{"formula": "Ga2ZnSiO6", "sg": "Aem2, orthorhombic", "xc": "r²SCAN", "crystallographic density D_x [g cm⁻³]": 5.43, "decomposition energy (negative if stable) [meV per atom]": 38, "cohesive energy [eV per atom]": 5.16}
{"formula": "Ni3SiO5", "sg": "P-1", "xc": "r2SCAN+U", "remark": "the magnetic order is undecided", "maximum local magnetic moment [μ_B]": 1.71, "spontaneous magnetization [T]": 0.14, "E(lowest non-FM order) − E(FM) [meV per magnetic atom]": -43}
{"formula": "HfN", "sg": "R-3m, rhombohedral", "case": "(10-11) facet", "xc": "r²SCAN", "surface energy γ [J/m²]": 2.18}
{"formula": "InLiS2", "sg": "Pnnm, orthorhombic", "xc": "r2SCAN+rVV10", "total magnetic moment per atom [μB/atom]": 0.00}